Simulation summary

With SevenNet-l3i5 (machine-learned potential), we obtain for Zr2Co2Au [P4/mbm] a volume of 16.6 Å³/atom.
With MS1, we obtain for HfZrNi₂GaSb [No. 43] (remark: doubtful: it includes the strain energy of another functional's geometry) a formation energy of -0.77 eV/atom.
With r²SCAN, we obtain for the point defect Cd_Ga (site 4 of 4) in Ga₂AsSb [No. 1] (1/16 substitution) a lattice constant a of 4.152 Å, a lattice constant b of 7.254 Å, a lattice constant c of 7.292 Å, a mean distance from the doped site to its 4 nearest neighbours of 2.702 Å and a change in volume per atom of 0.985 %.
With GGA-PBEsol, we obtain for the point defect V_O[0] (site 1 of 2) in WPO₄F [No. 15] (28-site supercell, all Δμ = 0 relative to the elemental phases) a formation energy of 3.64 eV.
With GGA-PBEsol, we obtain for the (100) surface of CaAg2Zn2 [I4/mmm] (6.3 Å film) a density of states within about 0.2 eV of the Fermi level of 0.389 states/eV per atom.
Calculations on Ba₂ThAg₂Se₅ [No. 12] with HSE yield a lattice constant a of 14.47 Å, a lattice constant b of 4.391 Å, a lattice constant c of 10.44 Å, a density of 6.334 g/cm³, a mean distance to the nearest neighbour of 2.810 Å and a β of the conventional cell of 117.9 °.
With RS-DDH, we obtain for the point defect O_F (site 1 of 3) in CuSiF₆ [No. 2] (O doping level: 4.17%) a calculated widest gap near the Fermi level of 4.876 eV, a calculated gap between filled and empty levels of 4.876 eV, a net spin moment of the cell of 5 μB and a largest spin moment on one atom of 0.878 μB.
Calculations on a PdAg₄Sn(010) slab [No. 12] (t_film = 4.3 Å) with HSE (remark: doubtful) yield a density of states within about 0.2 eV of the Fermi level of 0.152 states/eV per atom.
Calculations on the point defect Bi_Te (site 1 of 2) in Pt₄S₃Se₃Te₂ [No. 1] (1/4 substitution) with vdW-DF (remark: doubtful: it includes the strain energy of another functional's geometry) yield a substitution energy of 0.29 eV.
With r²SCAN, we obtain for a neutral Ti vacancy in AgCrTiS4 [P2/m] (28-atom cell) a net spin moment of the cell of 10.01 μB and a largest spin moment on one atom of 2.817 μB.
Calculations on the point defect I_Te[0] in CoTeI [No. 59] (simulation box of 24 atoms) with r2SCAN+rVV10 yield a mean outward shift of the defect site's first shell of neighbours of 0.025 Å and a largest shift of a host atom of 0.056 Å.
Calculations on the point defect Mg_Au in AcAuAsH [No. 156] (1/8 substitution) with r2SCAN+rVV10 yield a substitution energy of -0.24 eV.
Calculations on the (100) surface of In3PAs2 [Imm2] (4.3 Å film) with r²SCAN yield an electron affinity of 3.48 eV.
With LDA, we obtain for an isolated sheet of GeO [No. 44] (2 monolayers) an electron affinity of 3.41 eV.
With GFN1-xTB (tight binding), we obtain for InGa₃As₄ [No. 221] a volume of 19.0 Å³/atom.
With LDA, we obtain for HfMoS₂TeSe [No. 44] (remark: doubtful: it includes the strain energy of another functional's geometry) a formation energy of -0.91 eV/atom.
With HSE, we obtain for the point defect Ti_Mg in MgC₂ [No. 136] (1/16 substitution) a lattice constant a of 3.931 Å, a lattice constant c of 4.907 Å, a mean distance from the doped site to its 2 nearest neighbours of 2.191 Å and a change in volume per atom of -0.667 %.
With MACE-MPA-0 (machine-learned potential), we obtain for a SrCaSi₄(100) slab [No. 119] (t_film = 8.6 Å) a surface energy of 0.73 J/m2.
Calculations on V4CuAgGa2 [Pm] with LDA yield a density of states within about 0.4 eV of the Fermi level of 0.743 states/eV per atom.
Calculations on a MgHN(110) slab [No. 40] (t_film = 8.8 Å) with mBEEF yield an ionization potential of 4.95 eV.
Calculations on the (010) surface of RbHg2InTe4 [I222] (13.2 Å film) with r²SCAN yield an electron affinity of 3.72 eV.
Calculations on a neutral Ti-on-Sr antisite in SrTiF5 [C2/c] (28-atom cell, from the pure elements) with mBEEF (remark: doubtful: it includes the strain energy of another functional's geometry) yield a formation energy of 3.59 eV.
Calculations on a CuAl₂AsSe₂(100) slab [No. 119] (t_film = 3.9 Å) with PET-OMat-S (machine-learned potential) yield a surface energy of 0.42 J/m2.
With PET-OMat-S (machine-learned potential), we obtain for Ta₃SiGe₄ [No. 215] (remark: doubtful: the cell and its end members may not have kept one structure) an energy of mixing from SiGe and TaGe in the F-43m structure of 85.89 meV/atom.